crystal, space group, system, functional, remark, computed band gap Eg [eV], experiment
orthorhombic CuAg3Cl4, Pmn21, -, HSE06, -, 2.0, -
orthorhombic HfBa2O4, Pbam, -, HSE06, -, 4.4, -
MgC20N2F28, P-1, -, HSE06, -, 5.1, -
monoclinic AlZn11Sc, C2/m, -, r2SCAN, -, 0.0, -
SnSi31O64, C2, -, HSE06, -, 6.4, -
monoclinic RhAs2, P21/c, -, HSE06, -, 0.7, "optical gap 1.15 eV (300 K, direct)"
orthorhombic HfGeTe3, Pnma, -, HSE06, -, 0.6, -
monoclinic SnHgCu2TeSe3, Cm, -, r2SCANh, -, 0.2, -
monoclinic Zn2CdSe3, Cc, -, DD-RSH-CAM with spin-orbit coupling, -, 2.5, -
monoclinic MnCuTe4, P2/m, -, r2SCAN+rVV10, -, 0.0, -
Ca16ZrGe15O48, P-1, -, r2SCANh, -, 4.0, -
rhombohedral Lu4Sr3O9, R3, -, HSE06, -, 5.0, -
monoclinic Cu2GeTeS2, Cm, -, HSE06, -, 0.0, -
monoclinic Dy5CsS8, C2/m, -, HSE06, 4f levels left out, 3.0, -
orthorhombic TiAlLiO4, Imma, -, HSE06, -, 4.3, -
ilmenite SnMgO3, -, start: r²SCAN, GW (G₀W₀@r2SCAN), -, 5.5, "SnMgO3 (phase not stated): optical gap 3.38 eV (film, direct allowed, spray-deposited from 1:1 Mg:Sn solution, annealed at 500 C, Tauc plot)"